{"formula": "aqueous half-reaction [CrO3Cl2]²⁻ + H2O + 3 H⁺ + 3 e⁻ ⇌ [CrCl2(OH)3(H2O)]²⁻", "xc": "ωB97M-V/SMD//B3LYP-D4 with no outer waters", "remark": "this method missed its lab check; the method's mean absolute error on like measurements is 0.49 V", "E° vs SHE [V]": 1.41}
{"formula": "orthorhombic Hf0.5Zr0.5O2 (space group Pbca, antipolar)", "case": "in-plane lattice fixed to the polar phase's (001) plane at -2% biaxial strain, most stable orientation of this phase, one Hf16Zr16O64 special quasirandom structure", "xc": "LDA", "remark": "not checked against measurements", "theoretical band-gap energy [eV]": 3.92}
{"formula": "PtSi", "sg": "Pnma", "case": "atomic site-swapping disorder, LRO parameter 0.90, ordered = 1, random = 0", "xc": "GGA-PBEsol", "remark": "the perfect host distorts too", "density ρ [g/cm³]": 12.4, "volume dilatation referred to a perfect lattice of as many sites (uncertain by no less than 0.5 percentage points) [%]": 0.5}
{"formula": "MgO", "sg": "Fm-3m", "case": "in shear on (110) along [1-10], other stresses relaxed", "xc": "r²SCAN", "remark": "past the first instability in r2SCAN", "ΔV/V0 at shear strain γ = 17.5% [%]": 4.5, "ΔV/V0 at shear strain γ = 21% [%]": 6.3, "ΔV/V0 at shear strain γ = 24.5% [%]": 8.3, "ΔV/V0 at shear strain γ = 28% [%]": 10.4, "ΔV/V0 at shear strain γ = 31.5% [%]": 12.7}
{"formula": "wurtzite Al0.75Sc0.25N with Hf on 6.25% of the cation sites and compensating vacancies on 2.08% of the cation sites", "case": "(0001) film at +1% biaxial strain, one quasi-random Al32Sc12Hf3N48 cell, single domain", "xc": "r2SCAN+rVV10", "remark": "not checked against measurements", "stress-form piezoelectric constant (e33) [C/m²]": 2.97, "stress-form piezoelectric constant (e31) [C/m²]": -0.65, "stress-form piezoelectric constant (e15) [C/m²]": -0.15, "e31,eff of a substrate-clamped thin film [C/m²]": -2.53}
{"formula": "Pb-site K dopant at a head-to-tail 90° domain wall on the (101) plane of tetragonal PbTiO3", "case": "q = -1, defect site (0, 0, 0) in the nonpolar parent cell, 89 Å² of wall per defect", "xc": "r2SCAN+rVV10", "remark": "not checked against measurements; the periodic cell distorts the wall's potential step; uncorrected for its images' field, which can attract the wall; a lower bound", "overall migration barrier of the domain wall past the defect in the easier direction [eV]": 0.127, "Ea for domain-wall motion past the defect (overall, hard direction) [eV]": 0.180}
{"formula": "amorphous HfO2 with 6.7 OH/nm²", "case": "reaction O-H* + HfCp(NMe2)3 → O-Hf(C5H5)(NMe2)2* + HNMe2 (HfCp(NMe2)3 = (cyclopentadienyl)tris(dimethylamido)hafnium) at a full inhibitor layer of CF3COOH (bound by CF3COOH + OH* → C2O2F3* + H2O; 4.2 per nm²), 1.19 nm² periodic slab model", "xc": "ωB97M-V//r2SCAN+rVV10", "remark": "not checked against measurements; an unconfirmed saddle; one patch of a glass that a learned potential made", "TS energy relative to separated reactants [eV]": 0.92, "activation energy Ea referenced to the adsorbed state [eV]": 1.71, "transition-state energy difference between the inhibited and uninhibited surfaces (inhibited − uninhibited, each at its best site) [eV]": 2.73}
{"formula": "the (11-21)[1-100] symmetric tilt grain boundary in hcp Os", "xc": "PBEsol + Landauer transport", "remark": "the same calculation in r2SCAN missed its lab check", "resistance–area product (RA) [fΩ m²]": 0.552, "electron reflection coefficient R (mean) [%]": 41.3, "Landauer conductance per unit area [×10¹⁵ S/m²]": 0.7488}